Computed values

When the (110) face of ScHfN₂ [#123] (4.5 Å film) is calculated with HSE06 hybrid DFT, the theoretical bandgap is 0.00 eV.
We ran DFT-LDA on MgZn₃Se₂Te₂ [#156] and found that its theoretical widest band gap in the vicinity of the Fermi level is 0.521 eV and its theoretical electronic gap between occupied and empty levels is 0.521 eV.